Computed values

## CH₂C(CH₂)NH₂/NiAl(100) (Al-terminated)
rev-vdW-DF2 results
smallest bond length between C of the adsorbate and Al of the surface: 2.11 Å
C-C bond length of the adsorbed species: 1.44 Å
r(C–N) within the adsorbate: 1.34 Å